Calculated properties

crystal & symmetry & case & expt. & method & remark & surface energy γ [J m⁻²] \\
\hline
Hf1 Ni2 Sn2 Zr1 & R3m, #160 & (11-20) facet, 6.5 Å thick layer & - & PET-OMat-S+D3(BJ) (machine-learned potential) & - & 2.25 \\
Si1 Ti1 & Cmmm, #65 & (100) facet, 7.3 Å thick layer & - & LDA & doubtful: it includes the strain energy of another functional's geometry & 2.00 \\
dhcp Co & - & (0001) facet, 4.0 Å thick layer & Co (phase not stated): mean surface energy 2.282 J/m² (high temperature, printed temperature unit doubtful) & EAM (force field) & - & 3.06 \\
orthorhombic LiMgN & - & (001) facet, 7.5 Å thick layer & - & PBEsol & - & 1.87 \\
wurtzite AlN & P63mc, #186 & (11-20) facet, 9.3 Å thick layer & - & r2SCAN & doubtful: it includes the strain energy of another functional's geometry & 2.53 \\
Hg4 Se1 Te4 Zn1 & R3m, #160 & (11-20) facet, 9.0 Å thick layer & - & r2SCAN & doubtful: it includes the strain energy of another functional's geometry & 0.14 \\
rhombohedral Sb & R-3m, #166 & (11-20) facet, 6.6 Å thick layer & - & optB88-vdW & doubtful: it includes the strain energy of another functional's geometry & 0.56 \\
Al1 Nb1 O4 & Pbcn, #60 & (010) facet, 16.9 Å thick layer & - & r2SCAN & - & 1.26 \\
rutile VO2 & P42/mnm, #136 & (100) facet, 6.9 Å thick layer & - & MACE-MPA-0 (machine-learned potential) & - & 0.83 \\
Ge1 Sn1 & P63/mmc, #194 & (11-20) facet, 8.2 Å thick layer & - & LDA & doubtful: it includes the strain energy of another functional's geometry & 0.70 \\
Al2 Ga3 N6 Sc1 & P31m, #157 & (10-10) facet, 4.8 Å thick layer & - & PBEsol & - & 2.15 \\
Bi2 Ca1 & Cmcm, #63 & (010) facet, 8.4 Å thick layer & - & LDA & doubtful: it includes the strain energy of another functional's geometry & 0.72 \\
Mo6 W1 & C2/m, #12 & (100) facet, 9.0 Å thick layer & - & PBE & - & 2.93 \\
Al1 In1 O3 & R3c, #161 & (11-20) facet, 10.4 Å thick layer & - & MACE-MPA-0+D3(BJ) (machine-learned potential) & - & 1.61 \\
B1 In1 P2 & P3m1, #156 & (11-20) facet, 7.2 Å thick layer & - & PBEsol & - & 0.16 \\
Al4 Cu1 Ti1 & P4/nmm, #129 & (100) facet, 8.1 Å thick layer & - & PET-OMAD-S (machine-learned potential) & - & 0.72 \\
ilmenite LiNbO3 & - & (10-11) facet, 4.3 Å thick layer & - & MACE-MPA-0 (machine-learned potential) & - & 0.74 \\
Rh2 Ti1 W1 & P4/mmm, #123 & (110) facet, 3.9 Å thick layer & - & PBEsol & - & 2.60 \\
Mg1 N2 Si1 & R3m, #160 & (11-20) facet, 9.3 Å thick layer & - & PBE+D3(BJ) & doubtful: it includes the strain energy of another functional's geometry & 1.29 \\
C1 Ge1 Pb1 Si1 & P3m1, #156 & (11-20) facet, 7.6 Å thick layer & - & PET-OMat-S (machine-learned potential) & - & 0.71 \\
LiPd2Sb & Fm-3m & (110) surface, 4.5 Å film & - & r2SCAN & doubtful: it includes the strain energy of another functional's geometry & 0.71 \\
hexagonal close-packed Ru & - & (10-10) facet, 14.1 Å thick layer & - & LDA & doubtful: it includes the strain energy of another functional's geometry & 3.57 \\
Al1 Co1 W1 & P3112, #151 & (0001) facet, 8.5 Å thick layer & - & r2SCAN & doubtful: it includes the strain energy of another functional's geometry & 1.86 \\
Nb1 P1 & I41md, #109 & (110) facet, 5.8 Å thick layer & - & MACE-MPA-0 (machine-learned potential) & - & 1.88 \\